Simulation summary

* Ba₃SrNb₂O₉ (#194), -1.5% equibiaxial strain in (0001): PET-OMat-S+D3(BJ) (machine-learned potential) strain energy 4.140 meV atom⁻¹, average in-plane normal stress (+ tensile, − compressive) -2.689 GPa
* 19H-carborundum, (10-10) in-plane biaxial strain of +2%, no out-of-plane cell relaxation: PET-OMat-S+D3(BJ) (machine-learned potential) strain energy 14.24 meV atom⁻¹, average in-plane normal stress (+ tensile, − compressive) 10.62 GPa
* ordered In₀.₅Ga₀.₅Se₀.₅Te₀.₅ (#160), +0.5% equibiaxial strain in (0001): PBE+D4 volume per atom 29.6 Å³/atom
* CrAsO₄ (chromium(III) arsenate) (#82), lattice parameters set to AlAsO₄ values: PBE minimum optical phonon frequency ω_min at the Γ point (imaginary modes negative) -565.1 1/cm
* ordered Cd₀.₅Zn₀.₅S (#156), +1.5% equibiaxial strain in (0001): PBE strain along the (0001) plane normal -1.040 %
* Fe₃Co₂Ni (#10): MACE-MPA-0 (machine-learned potential) (remark: without LO-TO splitting) maximum zone-center phonon frequency (no LO-TO splitting) 255 1/cm
* NbTa3P4 (Pm), -2.4% uniaxial strain along [100]: PBE volume per atom 16.1 Å³/atom
* ordered Ta₀.₅Nb₀.₅As₀.₅P₀.₅ (#44), +2.4% equibiaxial strain in (001): PBE DOS near EF (about ±0.2 eV) 0.184 states/eV per atom, strain energy 19.56 meV atom⁻¹, average in-plane normal stress (+ tensile, − compressive) 7.728 GPa
* Mn3OF5 (C2/m): r2SCAN maximum local spin moment 4.640 μB
* Fe₂PtNi₅ (#65): PBE net spin moment 1.18 Bohr magnetons per atom
* FePtPdNi (#160): PET-OMat-S (machine-learned potential) c44 59.24 GPa, isotropic Poisson ratio (VRH) 0.331, longitudinal wave velocity of the polycrystalline aggregate 4.684 km s⁻¹, vt (polycrystal) 2.352 km s⁻¹, elastic-constant Debye temperature TD 328.7 K
* AuGaSeTe (R3m): PBE+D3(BJ) volume per atom 24.6 Å³/atom